Simulation summary

With r2SCAN meta-GGA, we obtain for CaPd4Al3 in R-3m a nearest neighbours (Pd–Al) of 2.43 Å and a nearest neighbours (Ca–Pd) of 3.05 Å.
With r2SCAN meta-GGA, we obtain for Ca2Zn4In3Al in P-4m2 a nearest neighbours (Zn–In) of 2.61 Å, a nearest neighbours (Zn–Al) of 2.69 Å and a nearest neighbours (Ca–Zn) of 3.28 Å.
With r2SCAN meta-GGA, we obtain for Th2Al in I4/mcm a nearest neighbours (Al–Al) of 2.83 Å and a nearest neighbours (Th–Al) of 3.24 Å.
With r2SCAN meta-GGA, we obtain for WIr3Ga2 in P4/mmm a nearest neighbours (Ir–Ga) of 2.61 Å and a nearest neighbours (W–Ir) of 2.74 Å.
Calculations on NiMnSe4 in P2/m with r2SCAN+rVV10 yield a nearest neighbours (Ni–Se) of 2.39 Å and a nearest neighbours (Mn–Se) of 2.46 Å.
Calculations on LaNiPt in P-6m2 with r2SCAN meta-GGA yield a nearest neighbours (Ni–Pt) of 2.45 Å and a nearest neighbours (La–Ni) of 3.18 Å.
Calculations on EuIrSiN in P4/nmm with r2SCAN meta-GGA yield a nearest neighbours (Si–N) of 1.71 Å, a nearest neighbours (Ir–Si) of 2.36 Å and a nearest neighbours (Eu–N) of 2.39 Å.
Calculations on C8H7BrO4 in P21/c with r2SCAN+rVV10 yield a nearest neighbours (C–H) of 1.08 Å, a nearest neighbours (C–O) of 1.20 Å, a nearest neighbours (C–C) of 1.35 Å and a nearest neighbours (C–Br) of 1.85 Å.
With r2SCAN meta-GGA, we obtain for Na6AgF12 in R-3 a nearest neighbours (F–F) of 1.99 Å, a nearest neighbours (Ag–F) of 2.07 Å and a nearest neighbours (Na–F) of 2.24 Å.
Calculations on V4O7F5 in P1 with r2SCAN+U yield a nearest neighbours (V–O) of 1.61 Å and a nearest neighbours (V–F) of 1.85 Å.
With r2SCAN meta-GGA, we obtain for KRaBP2O8 in Cc a nearest neighbours (B–O) of 1.45 Å, a nearest neighbours (P–O) of 1.50 Å, a nearest neighbours (Ra–O) of 2.73 Å and a nearest neighbours (K–O) of 2.74 Å.
With r2SCAN+U, we obtain for Ca2CdNpO6 in R3 a nearest neighbours (Np–O) of 2.07 Å, a nearest neighbours (Cd–O) of 2.25 Å and a nearest neighbours (Ca–O) of 2.31 Å.
Calculations on Ti3CuN in Pm-3m with r2SCAN meta-GGA yield a nearest neighbours (Ti–N) of 2.03 Å and a nearest neighbours (Ti–Cu) of 2.87 Å.
With r2SCAN meta-GGA, we obtain for HfZrFeIr in F-43m a nearest neighbours (Hf–Fe) of 2.80 Å, a nearest neighbours (Zr–Fe) of 2.80 Å and a nearest neighbours (Zr–Ir) of 2.80 Å.
Calculations on Y2SnTe in R-3m with r2SCAN+rVV10 yield a nearest neighbours (Y–Sn) of 3.04 Å and a nearest neighbours (Y–Te) of 3.16 Å.
Calculations on CsKPbCl6 in P312 with r2SCAN+rVV10 yield a nearest neighbours (Pb–Cl) of 2.55 Å, a nearest neighbours (K–Cl) of 3.10 Å and a nearest neighbours (Cs–Cl) of 3.42 Å.
Calculations on Mg3TiPd2 in Fd-3m with r2SCAN meta-GGA yield a nearest neighbours (Ti–Pd) of 2.62 Å and a nearest neighbours (Mg–Pd) of 2.79 Å.
Calculations on Sr2AsN2 in C2/m with r2SCAN meta-GGA yield a nearest neighbours (N–N) of 1.18 Å, a nearest neighbours (Sr–N) of 2.66 Å and a nearest neighbours (Sr–As) of 3.07 Å.
With r2SCAN meta-GGA, we obtain for Ti2RhPdAl2 in P-6m2 a nearest neighbours (Ti–Ti) of 2.52 Å, a nearest neighbours (Pd–Al) of 2.56 Å and a nearest neighbours (Rh–Al) of 2.56 Å.
Calculations on MgHf2FeIr2Al2 in P-4m2 with r2SCAN meta-GGA yield a nearest neighbours (Fe–Al) of 2.69 Å, a nearest neighbours (Hf–Fe) of 2.69 Å, a nearest neighbours (Hf–Ir) of 2.69 Å, a nearest neighbours (Ir–Al) of 2.69 Å and a nearest neighbours (Mg–Hf) of 2.78 Å.
With r2SCAN+rVV10, we obtain for Rb2KGeBr5 in Cmc21 a nearest neighbours (Ge–Br) of 2.50 Å, a nearest neighbours (K–Br) of 3.16 Å and a nearest neighbours (Rb–Br) of 3.38 Å.
Calculations on Ra2NpAmO6 in Fm-3m with r2SCAN meta-GGA yield a nearest neighbours (Np–O) of 2.15 Å, a nearest neighbours (Am–O) of 2.30 Å and a nearest neighbours (Ra–O) of 3.15 Å.
With r2SCAN+rVV10, we obtain for K2YbMgBi2 in P-4m2 a nearest neighbours (Mg–Bi) of 3.09 Å, a nearest neighbours (Yb–Bi) of 3.09 Å and a nearest neighbours (K–Bi) of 3.64 Å.
With r2SCAN meta-GGA, we obtain for Pd5Pt2Zn4 in C2/m a nearest neighbours (Pd–Zn) of 2.59 Å and a nearest neighbours (Pt–Zn) of 2.60 Å.
With r2SCAN meta-GGA, we obtain for Cs4(HSeO4)2(H3AsO4)(SeO4) in P21 a nearest neighbours (H–O) of 1.01 Å, a nearest neighbours (Se–O) of 1.62 Å, a nearest neighbours (As–O) of 1.64 Å and a nearest neighbours (Cs–O) of 2.98 Å.
Calculations on Ba2Ca6Pt in Fm-3m with r2SCAN meta-GGA yield a nearest neighbours (Ca–Pt) of 2.84 Å and a nearest neighbours (Ba–Ca) of 4.11 Å.
With r2SCAN meta-GGA, we obtain for Sc2ZrP in Cmcm a nearest neighbours (Sc–P) of 2.70 Å and a nearest neighbours (Zr–P) of 2.74 Å.
Calculations on BaMgAgSn2 in I-4m2 with r2SCAN meta-GGA yield a nearest neighbours (Ag–Sn) of 2.88 Å, a nearest neighbours (Mg–Sn) of 2.88 Å and a nearest neighbours (Ba–Sn) of 3.69 Å.
With r2SCAN meta-GGA, we obtain for LiPtBe4 in F-43m a nearest neighbours (Be–Be) of 2.15 Å, a nearest neighbours (Li–Be) of 2.53 Å and a nearest neighbours (Pt–Be) of 2.53 Å.
Calculations on Co7Ni3 in Amm2 with r2SCAN meta-GGA yield a nearest neighbours (Co–Ni) of 2.44 Å, a nearest neighbours (Ni–Ni) of 2.44 Å and a nearest neighbours (Co–Co) of 2.45 Å.
With r2SCAN meta-GGA, we obtain for Mg3Pt4Ga in I4/mmm a nearest neighbours (Mg–Pt) of 2.68 Å and a nearest neighbours (Pt–Ga) of 2.68 Å.
Calculations on TlCeP2S6 in P21/c with r2SCAN meta-GGA yield a nearest neighbours (P–S) of 2.00 Å, a nearest neighbours (Ce–S) of 2.99 Å and a nearest neighbours (Tl–S) of 3.24 Å.